First-principles data

Formula, Theory, "Shortest interfacial Pt–Si bond, adsorbate Pt to surface Si [Å]", Shortest bond from adsorbate Pt to surface Pt [Å]
atomic Pt adsorbate on the Si-terminated PtSi(011) slab (axis setting b < a < c), rev-vdW-DF2, 2.25, 2.77